- Na5Li3F8 (I4/mmm): PBE+D3(BJ) (remark: doubtful: it includes the strain energy of another functional's geometry) energy of formation -2.81 eV per atom
- Si6CGe5 (Cm): SevenNet-0 (machine-learned potential) energy of formation 0.14 eV per atom
- Br6 Pb1 Zr1 (P312): SCAN (remark: doubtful: it includes the strain energy of another functional's geometry) energy of formation -1.53 eV per atom
- Ge2SeTe (P21/m): DFT (LDA) energy of formation -0.11 eV per atom
- Al3 Ni1 Pt1 (P3m1): MACE-MPA-0 (machine-learned potential) energy of formation -0.79 eV per atom
- Br2 Cd1 P2 Y2 (R3m): DFT-PBE energy of formation -1.17 eV per atom
- Sn3Si5GeC9 (P31m): PBE+SOC (remark: doubtful: it includes the strain energy of another functional's geometry) energy of formation 0.29 eV per atom
- Ge1 Si1 Ti2 (P2/m): PET-MAD-S 1.6 (machine-learned potential) energy of formation -0.51 eV per atom
- BaSnF4 (P4/nmm): DFT (LDA) (remark: doubtful: it includes the strain energy of another functional's geometry) energy of formation -3.29 eV per atom
- Ir1 Ni1 Si2 (Pmm2): DFT-PBEsol energy of formation -0.58 eV per atom
- TiVRuC (P-3m1): DFT (LDA) (remark: doubtful: it includes the strain energy of another functional's geometry) energy of formation -0.51 eV per atom
- chalcopyrite CuInTe2: PBEsol+D3 energy of formation -0.12 eV per atom [experiment: formation enthalpy -107.1 kJ/mol]
- C6 Hf1 Nb3 Ti2 (C2/m): DFT-PBEsol energy of formation -0.81 eV per atom
- WMo (Cmmm): vdW-DF-cx (remark: doubtful: it includes the strain energy of another functional's geometry) energy of formation 0.01 eV per atom
- Ge2 S5 Sc2 (P-3m1), freestanding sheet, 1-layer: DFT (LDA) (remark: doubtful: it includes the strain energy of another functional's geometry) energy of formation -1.24 eV per atom
- Mo1 S1 Se2 Te1 W1 (Pm): PET-OMAD-S+D3(BJ) (machine-learned potential) energy of formation -0.59 eV per atom